Computed values

r2SCAN predicts that the (100) facet of VOF in P41212 (9.2 Å thick) has a net magnetic moment of 0.7 μB per atom.
HISS predicts that the (11-20) facet of Ru2Ni2Cu3 in R3m (3.9 Å thick) (remark: doubtful) has a net magnetic moment of 0.7 μB per atom.
r2SCAN gives the (111) facet of Cs2NpBr6 in Fm-3m (12.7 Å thick) a net magnetic moment of 0.3 μB per atom.
PBEsol+U predicts that HNiOCl in R3m has a net magnetic moment of 0.5 μB per atom.
HSE03 gives the (110) surface of MnRhNiGa in F-43m (8.3 Å film) a net magnetic moment of 1.3 μB per atom.
vdW-DF-cx gives the (101) facet of Co2Cu5 in I4/mmm (10.0 Å thick) a net magnetic moment of 0.5 μB per atom.
PBEsol predicts that the (11-20) facet of KCrOsO6 in P312 (10.2 Å thick) (remark: not the ground state) has a net magnetic moment of 0.2 μB per atom.
PBEsol predicts that the (001) facet of AgNiO2 in C2/c (7.4 Å thick) has a net magnetic moment of 0.2 μB per atom.